{"formula": "bare W(110) versus amorphous Si3N4 with 4.3 NH2 and 4.3 NH per nm²", "case": "initial uptake of Si2Cl6 after the inhibitor aniline (100 Pa; a full layer wherever it stays), P_prec = 10 Pa", "xc": "transition-state theory on optB88-vdW//r²SCAN+rVV10 (no better than guessing on published processes)", "remark": "r2SCAN+rVV10 missed its lab check on sticking probabilities; first steps on ideal surfaces, not a film's selectivity; one patch of a glass that a learned potential made; the slab has a lower form; this approach missed its lab check on selectivity; uptake on W(110) is rough", "orders of magnitude by which uptake on W(110) is faster than on Si3N4 at 250 °C": 0.9}